Simulation summary

compound  space group  case  method  remark  result
Ruddlesden-Popper Sr2TiO4 supercell (4 f.u.) containing 1 K on the Sr sublattice and 1 Ta on the Ti sublattice  -  lowest arrangement found, stress-free, space group Pmm2  HSE06 on r2SCAN+rVV10 geometries  not checked against measurements  calculated band-gap energy 3.42 eV
reaction Al(acac)(CH3)2* → Al(CH3)2* + acac* on Ru(10-15)  -  acac: acetylacetonate  harmonic transition-state theory on rev-vdW-DF2  this method missed its lab check on barriers; only an estimate, as no saddle converged; further bonds break past the saddle  log10 of the rate constant of the forward reaction in s⁻¹ at 200 °C 11.7; log10 of the rate constant of the forward reaction in s⁻¹ at 300 °C 12.1; log10 of the rate constant of the forward reaction in s⁻¹ at 400 °C 12.4; log10 of the reverse rate constant in s⁻¹ at 300 °C, per site at unit coverages 9.1; log10 γ at 300 °C, γ = reaction probability per gas-surface collision 0.0
hydrogenated a-SiC containing 42 atom % H (Si40C44H60 supercell)  -  one CO molecule, at one cell's bottleneck, in a ring of 9 Si and 9 C atoms, centred 1.53 Å from the nearest atom of the undisturbed glass, closest contact C to H 1.86 Å  PBE0-D3(BJ) on r2SCAN+rVV10 geometries  not checked against measurements; the glass is a bond-switching model; for the intact gas, which may also react with the glass; a lower path may be missing  permeation barrier (highest point on the lowest-barrier path through the glass, relative to the free gas) 1.78 eV; diffusion activation energy ED (maximum along the most favourable pathway through the glass, measured from the most stable site) 1.83 eV
gaseous RuOCl4  -  name: tetrachlorooxoruthenium  ωB97M-V//ωB97X-D3(BJ)  -  contribution of chlorine 3p atomic orbitals to the molecular orbital that loses an electron on vertical ionization 100 %; root-mean-square radius of the orbital emptied on vertical ionisation 2.4 angstrom
non-crystalline Al2O3 layer over a non-crystalline InGa3Zn2O8 underlayer  -  Zn atom (bonded to 3 O at 1.92 to 2.12 Å and 1 Cl at 2.36 Å; bonded to the added Cl; 0.2 Å into the amorphous InGa3Zn2O8 from the interface) at an O vacancy with added Cl (charge +1; 0.8 Å into the amorphous InGa3Zn2O8 from the interface) in a stack  PBEsol ΔSCF on HSE06 geometries  atoms' shifts narrowly missed their lab check; one small model of the interface  ΔBE(Zn 2p) vs. the interior mean of defect-free amorphous InGa3Zn2O8 1.20 eV; initial-state contribution to the Zn 2p core-level shift relative to the mean line position inside defect-free amorphous InGa3Zn2O8 1.24 eV; Zn 2p CLS, screening part (ref. mean line inside defect-free a-InGa3Zn2O8) -0.04 eV
aqueous conversion of [Hg(C5H7O2)(H2O)]⁺ (linear, singlet, ligand bound by 1 C) to [Hg(C5H7O2)(H2O)2]⁺ (T-shaped, singlet, ligand bound by 1 C)  -  balanced by liquid water; ligand, in any protonation state: acetylacetonate  LC-ωPBE-D3(BJ)/SMD//B3LYP-D4 with no outer waters  not checked against measurements  standard Gibbs energy change (ΔG°, 25 °C) 8.4 kJ/mol
gas-phase ion-pair dissociation e⁻ + BOF → BF⁺ + O⁻ + e⁻  -  -  ωB97M-V//ωB97X-D3(BJ)  not checked against measurements  thermochemical threshold at 0 K 16.97 eV
the aqueous reaction H2O2 + Y(OH)2(OY(OH)2(H2O))(H2O) → Y(OH)2(OOH)(H2O) + Y(OH)3(H2O)  -  undissociated molecules at 1 mol/L in pure water, no explicit solvent  DLPNO-CCSD(T)/CBS//B3LYP-D4 plus ωB97M-V/SMD solvation  checked against only a few measurements  change in Gibbs energy on reaction at 25 °C 22.8 kJ/mol
ZnF2 (110)  -  reaction Zn* + F* + Si(CH3)3(OCH3)(g) → Zn(OCH3)* + SiF(CH3)3(g) at a top Zn atom (originally bonded to 5 F), 1.65 nm² cell  ωB97M-V//r2SCAN+rVV10  not checked against measurements  reaction energy for uptake of the ligand -0.52 eV
the second intermediate in the aqueous cleavage of the Si-As bond of Si(OH)3-AsH2 (a cluster model of arsenic-doped silicon) by F⁻  -  3 further explicit waters, etchant at 1 mol/L, associative path; at this point: with the bond broken and a new group on the center  B3LYP-D4/C-PCM  -  d(Si–As) for the bond to the leaving group 4.354 angstrom; new Si–F bond length 1.618 angstrom; new bond–leaving group bond angle 167 degrees
Si(100)-(2×1), with one F on each dimer atom  -  Cl atom (bonded to Si of the surface; one of 2 alike) of reacted Cl2 (split into 2 × Cl (on Si)), coverage 0.85 per nm²  PBEsol ΔSCF on r2SCAN+rVV10 geometries  not checked against measurements; other products may be lower  Cl 2p3/2 binding energy shift relative to Cl bonded to Cl in gas-phase Cl2 -2.56 eV
InGaZnO4  P2/m, #10  (F_O + Li_Zn) complex, Ga and Zn ordered in rows, charge +1, spin 1/2, on the O site with 3 In and 1 Zn at a mean 2.12 Å, about Cs symmetry, nucleus: In with 6 O at 2.14 to 2.24 Å, 4.58 Å from the atom with the most spin, mean of 2 alike  PBEsol on HSE06 geometries  the isotropic part lacks core polarization  Fermi contact hyperfine parameter a of ¹¹⁵In -19.9 MHz; anisotropic ¹¹⁵In hyperfine interaction constant b (A∥ = a + 2b) 0.45 MHz
Si atom loss on electron ionization of gas-phase Si(NC4H8) (giving rearranged NC4H8⁺ + 2e⁻)  -  ligand: pyrrolidino  PBE0-D3(BJ)//ωB97X-D3(BJ)  not checked against measurements  thermochemical threshold at 0 K 9.09 eV
bare (110)-oriented molybdenum surface  -  Ta atom (in Cl4Ta; bonded to 4 Cl, and to 4 Mo of the surface) of the adsorbed product of the step TaCl5 → TaCl4* + Cl*, coverage 0.89 per nm²  PBEsol ΔSCF on r2SCAN+rVV10 geometries  not checked against measurements; the product may have lower forms; less sure for a transition metal in a compound  Ta 4f7/2 BE shift from Ta with 5 bonded Cl neighbors in TaCl5 vapor (WF of the adsorbate-free surface added) -5.39 eV
gas-phase ion-pair formation e⁻ + Si(CH2SiMe3)(OMe)3 → Si(CH2SiMe3)(OMe)2⁺ + OCH3⁻ + e⁻  -  -  B2GP-PLYP-D3(BJ)//ωB97X-D3(BJ)  not checked against measurements  thermochemical threshold at 0 K 9.22 eV
isolated neutral N–Fe diatomic system  -  lowest electronic state found, relative to the separate atoms  scalar-relativistic MP2  not checked against measurements  interatomic potential energy U(r) at r = 0.125 Å 8953.6 eV; interatomic potential energy U(r) at r = 0.15 Å 6509.2 eV; interatomic potential energy U(r) at r = 0.2 Å 3713.0 eV; interatomic potential energy U(r) at r = 0.25 Å 2286.0 eV; interatomic potential energy U(r) at r = 0.3 Å 1503.2 eV; interatomic potential energy U(r) at r = 0.35 Å 1042.6 eV